{"compound": "chalcopyrite GeSb2Zn", "method": "DFT (r2SCAN)", "G_Hill [GPa]": 32.73, "Hill-averaged Young's modulus [GPa]": 81.56, "elastic constant C11 [GPa]": 83.77, "elastic constant C12 [GPa]": 38.34, "elastic constant C13 [GPa]": 38.35, "elastic constant C33 [GPa]": 83.92}
{"compound": "CsH6KPd", "space_group": "F-43m", "method": "DFT (PBEsol)", "G_Hill [GPa]": 5.49, "Hill-averaged Young's modulus [GPa]": 14.66, "Γ-point frequency of the computational cell's topmost phonon branch [cm^-1]": 1948, "enthalpy of mixing ΔH_mix from the Fm-3m end members K2PdH6 and Cs2PdH6 [meV atom⁻¹]": 16.46, "Poisson's ratio νH in the Hill approximation": 0.335, "longitudinal sound velocity vl (polycrystalline) [km s⁻¹]": 2.707}
{"compound": "BaPtGaPbGe", "space_group": "Aem2", "method": "PET-OMAD-S (machine-learned potential)", "G_Hill [GPa]": 28.39, "Hill-averaged Young's modulus [GPa]": 74.48, "Γ-point frequency of the computational cell's topmost phonon branch [cm^-1]": 210.6, "Poisson's ratio νH in the Hill approximation": 0.312, "longitudinal sound velocity vl (polycrystalline) [km s⁻¹]": 3.302, "S-wave velocity of the polycrystalline material [km s⁻¹]": 1.726}
{"compound": "Al8P5BiAs2", "space_group": "Pm", "method": "DFT (PBEsol)", "G_Hill [GPa]": 40.13, "Hill-averaged Young's modulus [GPa]": 102.3, "Γ-point frequency of the computational cell's topmost phonon branch [cm^-1]": 437.4, "enthalpy of mixing ΔH_mix from the Pm end members Al8P5As3 and Al8P5Bi3 [meV atom⁻¹]": 9.178, "Poisson's ratio νH in the Hill approximation": 0.274, "longitudinal sound velocity vl (polycrystalline) [km s⁻¹]": 6.148}